Formula  Space group  Case  Theory  Remark  Substitution energy [eV]
Hf2TiMoN2  Amm2  substitutional S on the N site (next to 4 Hf, 1 Mo and 1 Ti), site fraction 1/8  HSE06  -  2.36
beta′-MoO3  P21/c  Ge substituting for Mo (site 2 of 2), 1 in 8  PBEsol  -  5.89
Ta2Cr2O11  R-3m  substitutional H on the O site (site 3 of 3), site fraction 1/22  vdW-DF-C09  doubtful: it includes the strain energy of another functional's geometry  3.26
TiPdPb  F-43m  substitutional Sb on the Pb site, site fraction 1/8  PBEsol  -  -0.70
Cd4Zn3SeTe6  R3m  substitutional Bi on the Te site (site 3 of 6), site fraction 1/18  PET-OMat-S (machine-learned potential)  -  1.79
HgZn2SSe2  Imm2  substitutional P on the Se site (next to 2 Hg and 2 Zn), site fraction 1/10  PET-OMat-S (machine-learned potential)  -  1.16
LaAgIn5  P4/mmm  substitutional Sr on the La site, site fraction 1/4  r2SCAN+SOC  -  0.77
Hf4SiP  P4/mcc  substitutional Ta on the Hf site, site fraction 1/16  r2SCAN  -  0.56
MgLa2PtO6  P21/c  Cu substituting for Mg, 1 in 4  r2SCAN+D3(BJ)  -  5.18
LaIrPdAs2  P4/nmm  Zr substituting for La, 1 in 8  optB88-vdW  doubtful: it includes the strain energy of another functional's geometry  2.49
ordered ZnS0.25Se0.75  P-4m2  substitutional Cu on the Zn site (next to 4 Se), site fraction 1/16  PET-OMat-S (machine-learned potential)  -  1.30
C11b Cr2Al  -  substitutional Ir on the Cr site, site fraction 1/18  SCAN+rVV10  doubtful: it includes the strain energy of another functional's geometry  -1.84
zircon-type LuVO4  I41/amd  Ge substituting for V, 1 in 6  PBEsol  -  5.11
MgIr4Zn2Ga  P4/mmm  substitutional Si on the Ga site, site fraction 1/4  PBEsol  -  -1.22
HfAt4  P-1  Bi substituting for Hf, 1 in 6  OFR2  doubtful: it includes the strain energy of another functional's geometry  2.76
Sc2Ge  P4/nmm  substitutional Bi on the Ge site, site fraction 1/8  r2SCAN  -  0.36
Cu3AsS4  P-43m  Na substituting for As, 1 in 4  r2SCAN  -  -0.67
HgInAsSe  R3m  substitutional Cd on the In site, site fraction 1/7  r2SCAN+D3(BJ)  -  1.06
Pt2NiAl3  P-4m2  Ga substituting for Pt, 1 in 8  r2SCAN  -  2.04
Mg8LaZn4  C2/m  substitutional Li on the Mg site (12-fold site), site fraction 1/16  MS0  doubtful: it includes the strain energy of another functional's geometry  -0.12
Mo3Zn  Pm-3n  substitutional Al on the Zn site, site fraction 1/8  r2SCAN  -  -1.27
Sc2RuZn4  P4/nmm  substitutional Zr on the Sc site (10-fold site), site fraction 1/8  PBEsol  -  0.29
Pb2SnS2Se  P1  substitutional P on the Se site (next to 3 Pb and 3 Sn), site fraction 1/6  r2SCAN+rVV10+SOC  doubtful: it includes the strain energy of another functional's geometry  1.27
Nb2V3Al  R-3m  substitutional W on the vanadium site, site fraction 1/12  PET-OMAD-S (machine-learned potential)  -  0.05
LN-type ZnSnO3  -  substitutional Bi on the Zn site, site fraction 1/8  r2SCAN  -  3.28
ordered TiVGe0.5Si0.5  P4mm  substitutional Mo on the vanadium site, site fraction 1/8  MS1  doubtful: it includes the strain energy of another functional's geometry  0.26
RbC2O2  P-1  substitutional Si on the C site, site fraction 1/12  LDA  doubtful: it includes the strain energy of another functional's geometry  0.03
Li4Ca3Si2N6  C2/m  C substituting for N (4-fold site), 1 in 12  SevenNet-l3i5 (machine-learned potential)  -  2.86
P2Se  P21/m  Pb substituting for P (next to 3 P), 1 in 16  SevenNet-0+D3(BJ) (machine-learned potential)  -  0.12
Nb8Fe2PdSb4  C2  substitutional Ti on the Nb site, site fraction 1/16  r2SCAN  -  -0.46
β-InSe  P63/mmc  Cd substituting for In, 1 in 16  SevenNet-l3i5+D3(BJ) (machine-learned potential)  -  0.49
CuCoGaO4  Imma  substitutional Ni on the Co site, site fraction 1/4  r2SCAN  not the ground state; doubtful  0.69